First-principles data

Within PBEsol, a β-Ge₃N₄(0001) slab in P6₃/m, no. 176 (6.2 Å thick film) is found to have a surface energy per unit area of 2.08 J m-2.

an InCu₃O₂(0001) slab in R3̄m, no. 166 (9.8 Å thick film) was studied in PBE, where its surface energy per unit area equals 0.10 J m-2.

Within PBE, a FeB-type HfSi(100) slab in Pnma, no. 62 (10.4 Å thick film) is found to have a surface energy per unit area of 2.43 J m-2.

Within PBEsol, the (100) surface of rutile CrO2 in P42/mnm (8.8 Å film) is found to have a surface energy per unit area of 1.19 J m-2.

The (10-11) surface of LaCu2 in P6/mmm (13.2 Å film) was studied in SevenNet-0 (machine-learned potential), where its surface energy per unit area equals 0.72 J m-2.

a K₅Cl₃Br₂(112̄0) slab in R3̄m, no. 166 (9.0 Å thick film) was studied in AM05 (remark: doubtful: it includes the strain energy of another functional's geometry), where its surface energy per unit area equals 0.24 J m-2.

Within SevenNet-l3i5 (machine-learned potential), the (010) surface of CuGaSSe in Cc (7.7 Å film) is found to have a surface energy per unit area of 0.38 J m-2.

a Ti₂HfCN₂(110) slab in I4/mmm, no. 139 (8.9 Å thick film) was studied in PBEsol (remark: doubtful: it includes the strain energy of another functional's geometry), where its surface energy per unit area equals 1.52 J m-2.

Within MACE-MPA-0 (machine-learned potential), a Tl₂As₂TiS₆(101̄0) slab in P3̄, no. 147 (11.4 Å thick film) is found to have a surface energy per unit area of 0.21 J m-2.

Within PET-MAD-S 1.6 (machine-learned potential), a Co₂NiSi₆(100) slab in Immm, no. 71 (3.8 Å thick film) is found to have a surface energy per unit area of 1.75 J m-2.

Within PBEsol, a HfSiC₂(112̄0) slab in R3m, no. 160 (8.2 Å thick film) is found to have a surface energy per unit area of 1.65 J m-2.

a bcc Fe(111) slab (5.6 Å thick film) was studied in EAM (force field), where its surface energy per unit area equals 2.00 J m-2. Experiment gives Fe (Im-3m) a mean surface energy of 2.1 J/m² (generally measured just below the melting point).

Within revTPSS, the (001) surface of rutile TiO2 in P42/mnm (7.4 Å film) (remark: doubtful: it includes the strain energy of another functional's geometry) is found to have a surface energy per unit area of 1.78 J m-2. Measurements on TiO2 (rutile, P42/mnm) find a mean surface energy of 2.2 J/m² (anhydrous surface).

Within PET-OMat-S+D3(BJ) (machine-learned potential), a HgTe(110) slab in F4̄3m, no. 216 (4.6 Å thick film) is found to have a surface energy per unit area of 0.23 J m-2.

Within PBE+D3(BJ), a Ga₃AsSb₂(100) slab in I4̄m2, no. 119 (4.2 Å thick film) (remark: doubtful: it includes the strain energy of another functional's geometry) is found to have a surface energy per unit area of 0.58 J m-2.

a ZrNbCN(110) slab in P4/mmm, no. 123 (4.6 Å thick film) was studied in PET-OMat-S (machine-learned potential), where its surface energy per unit area equals 1.21 J m-2.

Within PBE, a WC-type MoP(112̄0) slab (9.6 Å thick film) (remark: doubtful: it includes the strain energy of another functional's geometry) is found to have a surface energy per unit area of 2.46 J m-2.

Within PBEsol, a half-Heusler ScPdSb(110) slab (11.1 Å thick film) is found to have a surface energy per unit area of 1.40 J m-2.

The (10-10) surface of Hf3CN2 in P6322 (14.2 Å film) was studied in PET-OMAD-S (machine-learned potential), where its surface energy per unit area equals 2.92 J m-2.

Within PET-OMAD-S (machine-learned potential), a Nb₂CN(100) slab in Imm2, no. 44 (9.0 Å thick film) is found to have a surface energy per unit area of 2.82 J m-2.

Within AM05, a LiCrSSe(112̄0) slab in R3m, no. 160 (5.4 Å thick film) (remark: doubtful: it includes the strain energy of another functional's geometry) is found to have a surface energy per unit area of 0.83 J m-2.

a Ti₂MoAl(110) slab in Fm3̄m, no. 225 (4.4 Å thick film) was studied in PBE (remark: doubtful: it includes the strain energy of another functional's geometry), where its surface energy per unit area equals 2.08 J m-2.

Within MACE-MPA-0 (machine-learned potential), a SnSiO₄(100) slab in P4̄2₁m, no. 113 (4.5 Å thick film) is found to have a surface energy per unit area of 0.33 J m-2.

a NaZnSb(100) slab in P4/nmm, no. 129 (4.4 Å thick film) was studied in PET-MAD-S 1.6 (machine-learned potential), where its surface energy per unit area equals 0.43 J m-2.

Within MACE-MPA-0 (machine-learned potential), the (110) surface of MgCdSe2 in I-42d (12.7 Å film) is found to have a surface energy per unit area of 0.36 J m-2.

a B1 MgO(001) slab (4.2 Å thick film) was studied in PW91, where its surface energy per unit area equals 0.89 J m-2. As measured, the (001) surface of MgO (Fm-3m) has a surface energy of 1.2 J/m² ((001) face, extrapolated to 0 K, cleavage or contact angle).

Within PET-OMat-S (machine-learned potential), the (010) surface of α-ZrSi in Pnma (7.6 Å film) is found to have a surface energy per unit area of 1.79 J m-2.

Within PBE, the (10-10) surface of ZnSiCl6 in R-3 (5.3 Å film) (remark: doubtful: the cells may differ in a second way, such as a distortion that only some of them made, so their differences needn't come from the stated change) is found to have a surface energy per unit area of -0.37 J m-2.

Within PET-OMAD-S (machine-learned potential), a FeB-type YNi(010) slab in Pnma, no. 62 (6.1 Å thick film) is found to have a surface energy per unit area of 1.31 J m-2.

a BiSb(010) slab in P2₁/m, no. 11 (11.2 Å thick film) was studied in PBE, where its surface energy per unit area equals 0.36 J m-2.

Within PBEsol, the (11-20) surface of Ge2SiC in R3m (5.3 Å film) (remark: doubtful: it includes the strain energy of another functional's geometry) is found to have a surface energy per unit area of 1.05 J m-2.

a Sc₂S₃(010) slab in C2/m, no. 12 (10.9 Å thick film) was studied in PET-OMat-S (machine-learned potential), where its surface energy per unit area equals 0.45 J m-2.